Simulation summary

With DFT-LDA, we obtain for CoB (space group I41/amd) a density of states N(E) averaged over approximately EF ± 0.2 eV of 0.678 states/eV per atom and an E − E(Cmcm) of 25.92 meV atom⁻¹.